Crystal & System & Theory & Remark & Result \\
\hline
SiO2 on Si(110) & Si atom (bonded to 1 H at 1.48 Å, 1 O at 1.77 Å and 2 Si at 2.29 to 2.30 Å; bonded to the added H; 1.0 Å into the Si from the interface) at interstitial H (charge +1; 0.1 Å into the amorphous SiO2 from the interface) in a stack & HSE & one small model of the interface & IAO-derived net atomic charge q(Si) in the ground state 0.53 e \\
amorphous In-Ga-Zn oxide (In:Ga:Zn = 1:1:2) & O atom (bonded to 2 Ga and 1 Zn at 1.86 to 1.99 Å), defect-free, quenched sample 8 & HSE06 on r2SCAN geometries & such values missed their lab check; a learned potential made the glass & electric quadrupole coupling constant C_Q of the O-17 nucleus 5.40 MHz \\